DFT results

According to HSE06, a Ge dangling bond (backed by two O and one Ge) with P in place of the Ge near the interface of GeO2 on Ge(001) (model 2) (at a depth of 1.2 Å in amorphous GeO2 from interface 1) (remark: one site in one model; not checked against measurements) has a passivation reaction energy (negative if exothermic) exchanging atoms with black P and Ge (Fermi level at mid-gap of Ge) of -0.92 eV.